Computed values

According to r2SCAN, Si substituting for Hf at the (011) twin boundary in monoclinic HfO2 (charge 0, one solute atom per 1.13 nm²) (remark: not checked against measurements) has a segregation energy from a substitutional site in bulk HfO2 (negative if bound) (most stable site) of -2.00 eV.